First-principles data

tetragonal Al₄NPAs₂ [P-42m]
functional: hybrid DFT (HSE06)
remark: without LO-TO splitting
highest-frequency Γ mode without LO–TO splitting: 511 cm-1

Ruddlesden-Popper Ba₂ZrO₄, pressurized to 12 GPa
functional: DFT (r2SCAN)
remark: without LO-TO splitting
highest-frequency Γ mode without LO–TO splitting: 611 cm-1

AgAl4 [R-3m]
functional: PET-OMat-S (machine-learned potential)
remark: without LO-TO splitting
highest-frequency Γ mode without LO–TO splitting: 326 cm-1

rhombohedral Sr₃CuAg₂As₃ [R32], -3% (10-10) biaxial strain, out-of-plane dimension fixed
functional: DFT (r2SCAN)
remark: without LO-TO splitting
highest-frequency Γ mode without LO–TO splitting: 241 cm-1

monoclinic PbMg₂ZnSe₄ [Pm], keeping the PbCd₂ZnSe₄ lattice
functional: hybrid DFT (HSE06)
remark: without LO-TO splitting
highest-frequency Γ mode without LO–TO splitting: 271 cm-1

PbSnSSe [R-3m], -3% biaxial strain in the (0001) plane, other dimensions held
functional: PET-MAD-S 1.6 (machine-learned potential)
remark: without LO-TO splitting
highest-frequency Γ mode without LO–TO splitting: 240 cm-1

Y2SSe2 [Immm]
functional: DFT (PBEsol)
remark: without LO-TO splitting
highest-frequency Γ mode without LO–TO splitting: 266 cm-1

tetragonal TiV₂N [P4/nmm]
functional: PET-OMAD-S (machine-learned potential)
remark: without LO-TO splitting
highest-frequency Γ mode without LO–TO splitting: 636 cm-1

hexagonal VIrPd [P6₃/mmc], keeping the VIrCo lattice
functional: DFT (r2SCAN)
remark: without LO-TO splitting
highest-frequency Γ mode without LO–TO splitting: 361 cm-1

orthorhombic Ni₂PdS₄ [Cmmm], pressurized to 12 GPa
functional: PET-MAD-S 1.6 (machine-learned potential)
remark: without LO-TO splitting
highest-frequency Γ mode without LO–TO splitting: 353 cm-1

orthorhombic Ti₄Co₃Cu [Pmmm]
functional: EAM (force field)
remark: without LO-TO splitting
highest-frequency Γ mode without LO–TO splitting: 306 cm-1

orthorhombic Al₄P₂AsSb [Amm2]
functional: DFT (r2SCAN)
remark: without LO-TO splitting
highest-frequency Γ mode without LO–TO splitting: 418 cm-1

hexagonal Hf₄SnPN₂ [P-6m2]
functional: hybrid DFT (HSE06)
remark: without LO-TO splitting
highest-frequency Γ mode without LO–TO splitting: 514 cm-1

trigonal VSSe [P3m1], keeping the HfSSe lattice
functional: rVV10
remark: without LO-TO splitting
highest-frequency Γ mode without LO–TO splitting: 311 cm-1

trigonal Pb₃SSeTe [P3m1]
functional: PET-OMat-S (machine-learned potential)
remark: doubtful: it relaxed to a cell whose proportions differ from the given one's by over 8%; without LO-TO splitting
highest-frequency Γ mode without LO–TO splitting: 193 cm-1

SnGe4Si [P3m1]
functional: MACE-MPA-0 (machine-learned potential)
remark: without LO-TO splitting
highest-frequency Γ mode without LO–TO splitting: 323 cm-1

hexagonal TaPdGe [P6₃mc]
functional: DFT (PBEsol)
remark: without LO-TO splitting
highest-frequency Γ mode without LO–TO splitting: 248 cm-1

CuSi2 [Fm-3m]
functional: DFT (PBEsol)
remark: without LO-TO splitting
highest-frequency Γ mode without LO–TO splitting: 239 cm-1

Li3UO4 [I4/mmm]
functional: DFT (PBEsol)
remark: without LO-TO splitting
highest-frequency Γ mode without LO–TO splitting: 599 cm-1

tetragonal Rh₃Pt₃Au₂Zn₄ [I4/mmm], -0.8% [001] uniaxial strain
functional: DFT (PBEsol)
remark: without LO-TO splitting
highest-frequency Γ mode without LO–TO splitting: 245 cm-1

TaNbWMo3 [Pm]
functional: DFT (PBEsol)
remark: doubtful: it relaxed to a cell whose proportions differ from the given one's by over 8%; without LO-TO splitting
highest-frequency Γ mode without LO–TO splitting: 267 cm-1

tetragonal CsKAl₂Pb₂ [P4mm], keeping the CsKIn₂Pb₂ lattice
functional: DFT (PBEsol)
remark: without LO-TO splitting
highest-frequency Γ mode without LO–TO splitting: 225 cm-1

cubic Ba₃MgO [Pm-3m], under biaxial strain of -2% in the (001) plane
functional: hybrid DFT (HSE06)
remark: without LO-TO splitting
highest-frequency Γ mode without LO–TO splitting: 147 cm-1

In4PNSb2 [Amm2]
functional: DFT (PBEsol)
remark: without LO-TO splitting
highest-frequency Γ mode without LO–TO splitting: 418 cm-1